First-principles data

formula & symmetry & case & theory & result \\
\hline
InGaAlAs$_{3}$ & P3m1 & - & RPBE & computed energy band gap 0.0 eV \\
SnSi$_{2}$Ge$_{3}$ & I-4m2 & - & r2SCAN & formation energy per atom 0.1 eV atom⁻¹ \\
InAlSe3 & R32 & - & PBE+D3 & formation energy per atom -0.6 eV atom⁻¹ \\
CoSb$_{6}$Te$_{2}$ & P-62m & - & LDA & formation energy per atom 0.1 eV atom⁻¹ \\
Fe$_{2}$PBr & R-3m & - & PBEsol & total magnetic moment per atom 0.5 μB/atom \\
GeTiO$_{4}$ & P321 & - & r2SCAN & computed energy band gap 4.3 eV \\
Nb$_{8}$Al$_{2}$C$_{3}$N$_{3}$ & P-3m1 & under uniaxial strain of +2.25% in the [0001] direction & MACE-MPA-0 (machine-learned potential) & energy relative to the unstrained structure 3.991 meV atom⁻¹; tension-positive uniaxial stress 4.382 GPa \\
ordered Ga$_{0.5}$Al$_{0.5}$Sb$_{0.25}$P$_{0.25}$As$_{0.5}$ & Ama2 & - & LDA & computed energy band gap 0.6 eV \\